When BaIr2Sb2 (P21/m) is calculated with r²SCAN, the L* (CIELAB colour) is 75, the a* value is 0.00, the color parameter b* is 11 and the metric chroma C*ab is 11.
We ran r²SCAN on calcium digermanide (P63mc) and found that its L* (CIELAB colour) is 74, its a* value is 1, its color parameter b* is -4 and its metric chroma C*ab is 4.
When La2Ga3Si (Fmmm) is calculated with r²SCAN, the L* (CIELAB colour) is 73, the a* value is 8, the color parameter b* is 3 and the metric chroma C*ab is 9.
When Zr3NbTe8 (R-3m) is calculated with r2SCAN+rVV10, the L* (CIELAB colour) is 59, the a* value is 8, the color parameter b* is -2 and the metric chroma C*ab is 8.
We ran r²SCAN on tricopper silicide (Imm2) and found that its L* (CIELAB colour) is 83, its a* value is -1, its color parameter b* is 1 and its metric chroma C*ab is 2.
We ran r²SCAN on YAuZn3 (P21/m) and found that its L* (CIELAB colour) is 84, its a* value is -1, its color parameter b* is 4 and its metric chroma C*ab is 4.
When Nb3Ga2N (P4132) is calculated with r²SCAN, the L* (CIELAB colour) is 77, the a* value is 2, the color parameter b* is 3 and the metric chroma C*ab is 3.
When arsenic monoselenide (Pmma) is calculated with r2SCAN+rVV10, the L* (CIELAB colour) is 67, the a* value is 2, the color parameter b* is 3 and the metric chroma C*ab is 3.
We ran r²SCAN on YRhZn3 (P21/m) and found that its L* (CIELAB colour) is 80, its a* value is 1, its color parameter b* is 5 and its metric chroma C*ab is 5.
We ran r²SCAN on Ag5S2F2 (C2/m) and found that its L* (CIELAB colour) is 48, its a* value is -2, its color parameter b* is -11 and its metric chroma C*ab is 11.
We ran r²SCAN on CaZrPt2 (P4/mmm) and found that its L* (CIELAB colour) is 75, its a* value is 6, its color parameter b* is 4 and its metric chroma C*ab is 7.
When Sr2Ag3InSn4 (P-4m2) is calculated with r²SCAN, the L* (CIELAB colour) is 78, the a* value is -3, the color parameter b* is 0.00 and the metric chroma C*ab is 3.
When HfRh2 (Cmmm) is calculated with r²SCAN, the L* (CIELAB colour) is 77, the a* value is 0.00, the color parameter b* is 2 and the metric chroma C*ab is 2.
We ran r²SCAN on La2MgZn4Ge3 (P-4m2) and found that its L* (CIELAB colour) is 78, its a* value is -1, its color parameter b* is -1 and its metric chroma C*ab is 1.
When La4IrZn (F-43m) is calculated with r²SCAN, the L* (CIELAB colour) is 85, the a* value is -3, the color parameter b* is 13 and the metric chroma C*ab is 13.
We ran r²SCAN on FeRh7 (Fm-3m) and found that its L* (CIELAB colour) is 92, its a* value is -1, its color parameter b* is 2 and its metric chroma C*ab is 3.
We ran r²SCAN on Ba3Pd4In2 (C2/m) and found that its L* (CIELAB colour) is 75, its a* value is 0.00, its color parameter b* is 6 and its metric chroma C*ab is 6.
We ran r2SCAN+U on BiCr2GeO8 (Cmmm) and found that its L* (CIELAB colour) is 51, its a* value is -1, its color parameter b* is -2 and its metric chroma C*ab is 3.
We ran r²SCAN on Y2Ir3Si (R-3m) and found that its L* (CIELAB colour) is 80, its a* value is -2, its color parameter b* is 3 and its metric chroma C*ab is 4.
We ran r²SCAN on SrCa2Al2Ge2 (Immm) and found that its L* (CIELAB colour) is 71, its a* value is 0.00, its color parameter b* is -1 and its metric chroma C*ab is 1.
We ran r²SCAN on TaMnRu2 (Fm-3m) and found that its L* (CIELAB colour) is 79, its a* value is -1, its color parameter b* is -2 and its metric chroma C*ab is 2.
When CaPt5Si2 (Immm) is calculated with r²SCAN, the L* (CIELAB colour) is 78, the a* value is 3, the color parameter b* is 0.00 and the metric chroma C*ab is 3.
When ordered SrMg0.5Zn1.5 (Fmmm) is calculated with r²SCAN, the L* (CIELAB colour) is 85, the a* value is -2, the color parameter b* is 9 and the metric chroma C*ab is 9.
We ran r²SCAN on Sc2Zn16Sn (R3m) and found that its L* (CIELAB colour) is 83, its a* value is 0.00, its color parameter b* is -5 and its metric chroma C*ab is 5.